Crystal; Symmetry; Case; Theory; Remark; Result
cubic Y4Ge3; I-43d; at 1.5 GPa; DFT-PBEsol; doubtful: the average over energy may be far from the value at the Fermi level itself, and can even change the other way; near-Fermi-level density of states (DOS, window half-width ≈ 0.4 eV) 0.419 states/eV per atom
orthorhombic In2Ga2B2AsSb5; Pmm2; at 3 GPa; SCAN; -; near-Fermi-level density of states (DOS, window half-width ≈ 0.4 eV) 0.048 states/eV per atom
Ti10TaNb; C2/m; +3.6% biaxial strain in the (001) plane, other dimensions held; DFT (r2SCAN); -; "near-Fermi-level density of states (DOS, window half-width ≈ 0.4 eV) 1.582 states/eV per atom; E(ε) − E(0) 33.29 meV per atom; half-trace of the in-plane stress tensor (compression negative) 7.878 GPa"
trigonal CrTa2Ba3O9; P-3m1; -2% uniaxial strain parallel to [0001]; DFT (r2SCAN); -; "near-Fermi-level density of states (DOS, window half-width ≈ 0.4 eV) 0.138 states/eV per atom; DOS spin polarization near E_F -68.24 %; largest single-site spin moment (m_max) 2.311 μB; E(ε) − E(0) 4.481 meV per atom; stress along the uniaxial loading direction (positive for tension) -5.469 GPa"
orthorhombic Ru2PuSi2; Fmmm; ε_biax = +3.6% in the (001) plane; DFT (LDA); not the ground state; "near-Fermi-level density of states (DOS, window half-width ≈ 0.4 eV) 1.854 states/eV per atom; largest single-site spin moment (m_max) 4.715 μB"
monoclinic Cu6Ag6RuCo3; Pm; -0.5% uniaxial strain parallel to [100]; hybrid DFT (HSE06); -; "near-Fermi-level density of states (DOS, window half-width ≈ 0.4 eV) 0.289 states/eV per atom; DOS spin polarization near E_F -18.82 %; largest single-site spin moment (m_max) 2.296 μB"
PtNiSi2; Pm; -; AM05; -; near-Fermi-level density of states (DOS, window half-width ≈ 0.4 eV) 0.291 states/eV per atom
orthorhombic NiCoB; Aem2; +1.5% biaxial strain parallel to (100), zero out-of-plane strain; DFT-PBEsol; -; "near-Fermi-level density of states (DOS, window half-width ≈ 0.4 eV) 1.034 states/eV per atom; DOS spin polarization near E_F -29.31 %; largest single-site spin moment (m_max) 0.729 μB; E(ε) − E(0) 7.357 meV per atom; half-trace of the in-plane stress tensor (compression negative) 8.976 GPa"
ThSi2-type YSi2; I4_1/amd; -; rVV10+SOC; -; near-Fermi-level density of states (DOS, window half-width ≈ 0.4 eV) 0.422 states/eV per atom
tetragonal C12H36Br2P4Tc; I-42m; at 1 GPa; rVV10; -; "near-Fermi-level density of states (DOS, window half-width ≈ 0.4 eV) 0.056 states/eV per atom; DOS spin polarization near E_F -82.56 %; largest single-site spin moment (m_max) 0.689 μB"
orthorhombic InGaFe; Pmmm; NM calculation; DFT-PBEsol; -; "near-Fermi-level density of states (DOS, window half-width ≈ 0.4 eV) 0.793 states/eV per atom; energy relative to the ferromagnetically initialized state 0.17 meV per Fe atom"
tetragonal Fe3Ta2La; P4/mmm; NM calculation; BEEF-vdW; -; near-Fermi-level density of states (DOS, window half-width ≈ 0.4 eV) 0.852 states/eV per atom
tetragonal Ir4Ta4CaBa3; I4mm; +0.8% uniaxial strain parallel to [100]; DFT (r2SCAN); -; "near-Fermi-level density of states (DOS, window half-width ≈ 0.4 eV) 0.801 states/eV per atom; E(ε) − E(0) 0.480 meV per atom; stress along the uniaxial loading direction (positive for tension) 0.843 GPa"
cubic ZrB12; Fm-3m; ε_biax = +1.2% in the (111) plane; DFT (r2SCAN); -; "near-Fermi-level density of states (DOS, window half-width ≈ 0.4 eV) 0.098 states/eV per atom; E(ε) − E(0) 4.414 meV per atom; half-trace of the in-plane stress tensor (compression negative) 7.418 GPa"
monoclinic GaPdBa; P2_1/c; fixed CaPdGa cell; hybrid DFT (HSE06); -; near-Fermi-level density of states (DOS, window half-width ≈ 0.4 eV) 0.424 states/eV per atom
Ti8Fe6IrPt; I4/mmm; -3% biaxial strain in the (110) plane, other dimensions held; r²SCAN+rVV10; -; near-Fermi-level density of states (DOS, window half-width ≈ 0.4 eV) 0.703 states/eV per atom